Simulation summary

When atomic Cl adsorbed on bare α-quartz SiO2(0001), closed by siloxane bridges (adsorbate density 0.70 nm^-2) is calculated with r²SCAN+rVV10 (remark: not checked against measurements), the electronic adsorption energy ΔE_ads, exothermic negative is -0.22 eV and the adsorption energy E_ads, with ½ E(Cl2) as the adsorbate reference is 1.09 eV.